1. isolated neutral Cd–I atom pair, state: lowest found, energy reference: free atoms: scalar-relativistic MP2 (remark: not checked against measurements) interaction energy (1 Å apart) 293.3 eV, interaction energy (1.1 Å apart) 186.4 eV, interaction energy (1.2 Å apart) 119.5 eV, interaction energy (1.3 Å apart) 77.55 eV, interaction energy (1.4 Å apart) 50.80 eV, interaction energy (1.5 Å apart) 33.39 eV
2. isolated neutral Ti–Te atom pair, state: lowest found, energy reference: free atoms: scalar-relativistic MP2 (remark: not checked against measurements) interaction energy (0.6 Å apart) 1062.7 eV, interaction energy (0.7 Å apart) 621.8 eV, interaction energy (0.8 Å apart) 389.6 eV, interaction energy (0.9 Å apart) 256.8 eV, interaction energy (1 Å apart) 172.9 eV, interaction energy (1.1 Å apart) 116.3 eV
3. isolated neutral B–Ni atom pair, state: lowest found, energy reference: free atoms: scalar-relativistic MP2 (remark: not checked against measurements) interaction energy (0.8 Å apart) 45.89 eV, interaction energy (0.9 Å apart) 24.27 eV, interaction energy (1.2 Å apart) 0.916 eV
4. an isolated pair of neutral O and Cd atoms, lowest electronic state found, relative to the separate atoms: scalar-relativistic PBE0 (remark: not checked against measurements) interaction energy (0.5 Å apart) 778.7 eV, interaction energy (0.6 Å apart) 427.2 eV, interaction energy (0.7 Å apart) 244.7 eV, interaction energy (0.8 Å apart) 145.9 eV, interaction energy (0.9 Å apart) 89.14 eV, interaction energy (1 Å apart) 54.79 eV
5. isolated neutral Sr–Lu atom pair, state: lowest found, energy reference: free atoms: scalar-relativistic r²SCAN (remark: not checked against measurements) interaction energy (0.35 Å apart) 9165.6 eV, interaction energy (0.4 Å apart) 6264.1 eV, interaction energy (0.45 Å apart) 4416.5 eV, interaction energy (0.5 Å apart) 3165.5 eV, interaction energy (0.6 Å apart) 1653.4 eV, interaction energy (0.7 Å apart) 929.1 eV
6. isolated neutral He–Ni atom pair, state: lowest found, energy reference: free atoms: scalar-relativistic MP2 (remark: not checked against measurements) interaction energy (0.6 Å apart) 65.58 eV, interaction energy (0.7 Å apart) 37.71 eV, interaction energy (0.8 Å apart) 21.54 eV, interaction energy (0.9 Å apart) 12.14 eV, interaction energy (1 Å apart) 6.889 eV, interaction energy (1.1 Å apart) 4.207 eV
7. isolated neutral Na–Au atom pair, state: lowest found, energy reference: free atoms: scalar-relativistic LDA (remark: not checked against measurements) interaction energy (1.2 Å apart) 42.30 eV, interaction energy (1.3 Å apart) 26.65 eV, interaction energy (1.4 Å apart) 16.55 eV, interaction energy (1.5 Å apart) 9.961 eV, interaction energy (1.6 Å apart) 5.592 eV, interaction energy (1.8 Å apart) 0.672 eV
8. isolated neutral F–Tc atom pair, state: lowest found, energy reference: free atoms: scalar-relativistic r²SCAN (remark: not checked against measurements; r2SCAN's free Tc atom has a configuration that isn't the lowest in CCSD(T)) interaction energy (1.4 Å apart) 1.648 eV, interaction energy (1.5 Å apart) -1.509 eV, interaction energy (1.6 Å apart) -3.273 eV
9. isolated neutral K–Xe atom pair, state: lowest found, energy reference: free atoms: scalar-relativistic PBE0 (remark: not checked against measurements) interaction energy (2 Å apart) 8.695 eV, interaction energy (2.2 Å apart) 4.744 eV, interaction energy (2.4 Å apart) 2.561 eV, interaction energy (2.6 Å apart) 1.376 eV, interaction energy (2.8 Å apart) 0.743 eV, interaction energy (3 Å apart) 0.409 eV
10. isolated neutral Cu–Se atom pair, state: lowest found, energy reference: free atoms: scalar-relativistic ωB97M-V (remark: not checked against measurements) interaction energy (1.2 Å apart) 36.64 eV, interaction energy (1.3 Å apart) 22.00 eV, interaction energy (1.4 Å apart) 12.68 eV, interaction energy (1.5 Å apart) 6.691 eV, interaction energy (1.6 Å apart) 2.845 eV, interaction energy (1.8 Å apart) -1.083 eV
11. an isolated pair of neutral C and Rh atoms, lowest electronic state found, relative to the separate atoms: scalar-relativistic LDA (remark: not checked against measurements) interaction energy (1 Å apart) 22.36 eV, interaction energy (1.1 Å apart) 8.216 eV, interaction energy (1.2 Å apart) 0.114 eV, interaction energy (1.3 Å apart) -4.467 eV, interaction energy (1.4 Å apart) -6.905 eV
12. isolated neutral H–Au atom pair, state: lowest found, energy reference: free atoms: scalar-relativistic LDA (remark: not checked against measurements) interaction energy (0.07 Å apart) 8519.5 eV, interaction energy (0.1 Å apart) 4844.6 eV, interaction energy (0.125 Å apart) 3306.6 eV, interaction energy (0.15 Å apart) 2357.6 eV, interaction energy (0.2 Å apart) 1306.7 eV, interaction energy (0.25 Å apart) 798.0 eV